crystal, symmetry, case, theory, result
CuNaS, Cmcm, -, MACE-MPA-0 (machine-learned potential), bulk modulus K 39 GPa
half-Heusler CoVSb, -, spins tetrahedral, HSE06, largest local spin magnetic moment μ_spin 1.833 Bohr magnetons
Rb2K2Zn2SnSi, Amm2, -, SCAN0, calculated VBM–CBM gap 1.53 eV
MnSc₂Mg₂, I4/mmm, -, PBEsol+SOC, net spin moment 0.17 Bohr magnetons per atom
NaCaHfNbO6, F-43m, -, mBJ, me* 0.67 mₑ
Sr₂SnO₄ (strontium orthostannate), P4₂/ncm, +3.6% biaxial strain in the (001) plane, r²SCAN, reciprocal of the direction-averaged inverse hole effective mass 7.173 mₑ; mean biaxial stress (tension positive) 5.697 GPa
Ni₃Pd, C2/m, no spin, PBEsol, atomic volume 11.5 Å^3/atom
C10H6Ga2F4N4, C2/m, -1.5% uniaxial strain along [001], rVV10, atomic volume 11.8 Å^3/atom
GaCoCu₂Se₄, I-42m, -, HSE06, calculated VBM–CBM gap 0.00 eV
Bi₃SbTe₃, P2₁/m, -, HSE06, calculated lowest direct bandgap 0.884 eV
InTiF₆, R-3, -, PBEsol, shear sound speed (polycrystalline) 2.356 km/s; Debye temperature ΘD from the average sound velocity 314.8 K
Pt₇Mn, I4/mmm, -, PBEsol, net spin moment 0.00 Bohr magnetons per atom
In2AlP3, C2/m, +2.25% biaxial strain in the (001) plane, WC, density of electronic states g(E) within roughly 0.2 eV on either side of the Fermi level 0.317 states/eV per atom; mean biaxial stress (tension positive) 2.419 GPa
Al₄GaP₄As, R3m, +3.6% shear strain between [0001] and [11-20], revPBE0, calculated VBM–CBM gap 2.67 eV
YAu4Hg2, I4/mmm, -, r²SCAN, optical reflectance for 589 nm light 63.81 %; optical constant n at 589 nm 2.671; extinction coefficient at 589 nm 4.005; extinction coefficient at 193 nm 1.611
MoPt5Cu4, P4/mmm, +2% biaxial strain in the (001) plane, r²SCAN, calculated VBM–CBM gap 0.00 eV